1. monoclinic Hf1 Mn1 Na1 S4 [Cm]: r²SCAN calculated band gap 0.0 eV